First-principles data

Task: estimate the optB88-vdW//rev-vdW-DF2 result for the reaction H2O* + I* → HI* + OH* on the Mo(110) surface (remark: the same calculation in rev-vdW-DF2 missed its lab check).
Answer: ΔE‡ from the separately adsorbed reactants 1.22 eV